Calculated properties

| Crystal | Case | Theory | Remark | Energy of the non-flat (heaped or upright) geometry referenced to the flat-lying geometry [eV] |
|---|---|---|---|---|
| Zn_5 cluster on Ru(0001) fully covered with H occupying the fcc hollow sites | without surface reaction | GGA-PBEsol | the same calculation in r2SCAN+rVV10 missed its lab check; a larger cell may hold a lower, longer shape | 0.40 |
| cluster of 5 rhodium atoms on a silanized, (101)-oriented α-cristobalite SiO₂ substrate with 2.4 trimethylsilyloxy and 2.4 OH groups per square nanometre | without surface reaction | rev-vdW-DF2 | the same calculation in r2SCAN+rVV10 missed its lab check; may include a change of the surface itself; an atom lies within the surface; rests on an intact structure that is metastable against reacting with the surface; the flat form isn't level | -1.32 |